Calculated properties

diantimony tritelluride (Sb2Te3) (C2/m) was studied in perturbation theory (r2SCAN), where its clamped-ion permittivity ε_∞ used for AMSET transport calculations equals 27.8.
Sr2AuSb (Fm-3m) was studied in r2SCAN+rVV10, where its heat of formation equals -1.05 eV/atom.
TlAlO2 (R32) (carriers: electrons) was studied in full matrix elements in PBEsol, on HSE06's bands, where its full-matrix-element electron mobility equals 25 cm²/Vs.
zinc monoxide (ZnO) (P6_3mc) was studied in hybrid DFT (HSE06), where its calculated E_gap equals 2.46 eV. In the lab, ZnO (phase not stated) shows a band gap of 3.35 eV (bulk literature value).